Simulation summary

When the AbC BaC structure of the antiparallel (AP) bilayer with MgCl2 above SnS2 (site letters run upward, cations lowercase and anions uppercase, layers constrained to equal in-plane lattice constants) is calculated with rev-vdW-DF2 with spin-orbit coupling (remark: not checked against measurements), the valence-band maximum (VBM) aligned to the vacuum above the slab (at a fraction 0.28 of the Γ→M line) is -6.800 eV, the fraction of the VBM state localized on layer 1 from the bottom is 100 %, the fraction of the VBM state localized on layer 2 from the bottom is 0.00 %, the conduction band minimum at M relative to the top vacuum level is -5.336 eV, the contribution of layer 1 from the bottom to the conduction band minimum is 99 % and the contribution of layer 2 from the bottom to the conduction band minimum is 1 %.

When F⁻-mediated splitting of GeH2(SiH3)-OH (SiGe model cluster) at its Ge–O bond under aqueous conditions (associative attack at 1 molar etchant, with 3 more water molecules included explicitly) is calculated with LC-ωPBE-D3(BJ)/SMD//B3LYP-D4 (remark: this method missed its lab check; rough, as its top isn't a saddle), the log10(k_Eyring/s⁻¹) per bond at 25 °C with 1 mol/L etchant is -2.9.

We ran DFT-r2SCAN on Sc on Hf's site next to a vacancy of O in HfZrO4 (Pc) (on the O site with 2 Hf + 1 Zr neighbours at a mean 2.11 Å, net spin 1 μB at charge +2 and 0 μB at charge +1) (remark: one charge would lose its carrier to a band; the host also self-traps holes; from an extrapolated curve; such barriers missed their lab check, and real ones can be far lower) and found that its E_b,p (classical, CC diagram, q = +1 before capture) is 0.35 eV and its hole capture barrier from Marcus theory (initial charge state +1) is 0.36 eV.

When the N–vacancy complex (N_{i}–Vac_{Al}) in Al3Zr (zirconium trialuminide) (I4/mmm, #139) (Al vacancy at Wyckoff 4c, D0_23 structure) is calculated with PBEsol + defect scattering theory (remark: not checked against measurements), the average residual resistivity per at.% over crystal directions, dilute limit is 26.2 μΩ cm per at.%.

When an O vacancy with added H near the interface of amorphous La2O3 on amorphous SiO2 (0.5 Å into the amorphous La2O3 from interface 1) is calculated with DFT-r2SCAN (remark: one site in one model; not checked against measurements), the energy of reaction for passivation, atoms referenced to H2 molecules, Fermi energy at midgap of a-La2O3 (negative = exothermic) is -1.22 eV.

When a Ti atom (bonded to 5 N at 1.98 to 2.17 Å and 1 F at 2.03 Å; bonded to the added F; in the electrode's outer plane) at interstitial F (1.7 Å into the amorphous HfO2 from the electrode's outer plane) in a stack of non-crystalline HfO2 confined between the (001) faces of two TiN electrodes is calculated with r²SCAN ΔSCF (remark: atoms' shifts narrowly missed their lab check; one small model of the interface; the stack has a lower, rebuilt form; includes a wider rearrangement of the stack; atoms move off their sites), the Ti 2p3/2 BE (vs. E_F, calibrated to one measured line) is 455.10 eV and the Ti 2p CLS vs. the average BE in the defect-free electrode interior is -0.08 eV.

We ran LAK on r²SCAN geometries on an O atom (bonded to 1 In and 3 Zn; 3.10 Å from the defect) at an O vacancy holding two H (charge 0; as two H on metals; the missing O was bonded to 1 In and 2 Zn; nearest metals Zn at 2.0 Å, In at 2.0 Å, Zn at 2.3 Å, In at 3.2 Å and Ga at 3.5 Å) in amorphous In-Ga-Zn oxide (In:Ga:Zn = 3:1:2) (remark: such values missed their lab check; a learned potential made the glass) and found that its ¹⁷O quadrupole coupling constant (C_Q) is 2.27 MHz.

When the reaction Hf(NH3)(Cp)* → Hf(Cp)* + NH3* on Hf/N-terminated HfN(100) is calculated with RPBE//rev-vdW-DF2 (remark: only an estimate, as no saddle converged), the transition-state energy relative to the adsorbed reactant is 0.09 eV.